Simulation summary

crystal  space group  system  functional  remark  valence band maximum below the vacuum level [eV]
Pb<sub>7</sub>S<sub>6</sub>Se  C2/m, No. 12  (100)-oriented surface, film thickness 8.6 Å  HSE06@PBE  -  5.0
Al<sub>2</sub>GeSiO<sub>7</sub>  Cm, No. 8  (010)-oriented surface, film thickness 3.9 Å  PBEsol  doubtful: the cell's symmetry or starting geometry may have kept it from a lower structure  5.7
HfZrSeS3  -  sheet  PBE  -  6.0
MgZn4SSe4  R3m  (11-20) surface, 8.0 Å film  r²SCAN  -  6.1
Pb<sub>3</sub>Sn<sub>2</sub>S<sub>5</sub>  C2/m, No. 12  (010)-oriented surface, film thickness 11.7 Å  LDA  -  4.5
As<sub>2</sub>S<sub>3</sub>  -  neutral missing sulfur atom (VS) (site 2 of 2) in a sheet, 30-atom simulation cell  PBE  doubtful  5.8
Li<sub>2</sub>ZrN<sub>2</sub>  P-3m1, No. 164  (10-11)-oriented surface, film thickness 7.5 Å  PBEsol  -  3.4
cubic CsO<sub>4</sub>Cl  -  (001)-oriented surface, film thickness 16.2 Å  r²SCAN  -  7.4
ordered Sn<sub>0.5</sub>Ge<sub>0.5</sub>F<sub>2</sub>  P2<sub>1</sub>, No. 4  freestanding sheet, layer count 2  HSEsol  -  7.2
ordered In<sub>0.5</sub>Ga<sub>0.5</sub>Te  P6<sub>3</sub>mc, No. 186  freestanding sheet, layer count 3  PBEsol+D4  doubtful  4.7
InGaAlP3  P3m1  (11-20) surface, 5.9 Å film  HSE06@PBE  -  5.9
ordered Hf<sub>0.5</sub>Ti<sub>0.5</sub>O<sub>2</sub>  P2<sub>1</sub>/m, No. 11  (010)-oriented surface, film thickness 5.8 Å  PBE  -  7.5